Computed values

CeAuPb (P63/mmc, #194) by r²SCAN → volume dependence of the magnetic moment, ∂ln m/∂ln V -0.46, hydrostatic bulk modulus 55.0 GPa